Simulation summary

HSE06 predicts that a P-for-Se substitution (site 3 of 4) in rhombohedral Cd5HgSe6 (R3) (site fraction 1/12) has a calculated widest gap near the Fermi level of 1.071 eV and a calculated gap between filled and empty levels of 0.000 eV. B1WC gives orthorhombic CaZnO2 (Pnma) a calculated widest gap near the Fermi level of 3.534 eV and a calculated gap between filled and empty levels of 3.534 eV.